| crystal | case | method | remark | removal energy (at the easiest site found, with any ligands taken from the surface) [eV] |
|---|---|---|---|---|
| initially clean Cu(110) after adsorption of 5.6 Br atoms per nm² | removal of one surface atom as Cu(g), cell area 0.72 nm² | r2SCAN+rVV10 | not checked against measurements; an upper bound | 4.59 |
| silicon (100)-(2×1) whose dimers each hold one OH and one hydrogen, all OH on the same side of the row, after 1.7 OH per nm² are replaced by fluorine | removal of one surface atom as SiF2(g), cell area 1.18 nm² | rev-vdW-DF2//r2SCAN+rVV10 | not checked against measurements; an upper bound | 4.48 |